Simulation summary

Task: estimate the SCAN result for MnS (space group P6_3/mmc, No. 194).
Answer: magnetic moment per atom 0.00 μB per atom

Task: estimate the HSEsol result for La2FeSnS6 (space group Fm-3m, No. 225).
Answer: magnetic moment per atom 0.42 μB per atom